- ordered Ni2Ge0.5Si0.5 in P-6m2, #187, external pressure of 5 GPa: DFT-PBE calculated energy gap 0.00 eV
- AlInGa2O6 in P-3m1, #164: DFT-PBEsol (remark: without LO-TO splitting) maximum zone-center phonon frequency (no LO-TO splitting) 676 cm⁻¹
- InGa2AlP4 in Amm2, #38: DFT-PBEsol cell length a 3.926 Å, lattice constant b 7.848 Å, c-axis length 11.14 Å, volumetric mass density 3.921 g/cc, mean nearest-neighbour (NN) spacing 2.379 Å, minimum first-shell coordination distance d_min of Al 2.378 Å
- In2PAs in P-4m2, +2.25% uniaxial strain along [001]: GFN1-xTB (tight binding) (remark: without LO-TO splitting) maximum zone-center phonon frequency (no LO-TO splitting) 323 cm⁻¹